{"compound": "tetragonal ZrNi4As2 (211)", "space_group": "#136", "method": "r²SCAN", "surface energy [J/m²]": 1.52}
{"compound": "YGeTe3", "space_group": "R-3", "method": "r2SCAN+rVV10", "bulk modulus K [GPa]": 24}